DFT results

PET-MAD-S 1.6 (machine-learned potential) gives Zr2RuZn (P4/mmm, tetragonal) a G_VRH of 30.13 GPa, a Young's modulus (Voigt–Reuss–Hill average) of 83.27 GPa, a C11 of 164.6 GPa, a C12 of 89.47 GPa, a C13 of 103.9 GPa and a C33 of 135.6 GPa. GGA-PBEsol predicts that the ordered Ba0.5Ca0.5Te2 (100) surface (P4/nbm, tetragonal) (3.4 Å thick film) has a surface formation energy of 0.52 J/m2. PET-MAD-S 1.6 (machine-learned potential) gives RhPtPd4 (C2/m) (remark: without LO-TO splitting) a top zone-centre optical mode of 223 cm-1. r²SCAN gives CsRbInBr5 (Pmmm) a formation energy from the elements of -1.67 eV per atom.